Calculated properties

compound & space group & case & method & elastic strain energy [meV per atom] & average in-plane stress (σ$_{xx}$ + σ$_{yy}$)/2 (tensile > 0) [GPa] \\
\hline
MnFe2Ni3 & P2/m & -2.25% biaxial strain in the (001) plane & MEAM (force field) & 12.42 & -8.032 \\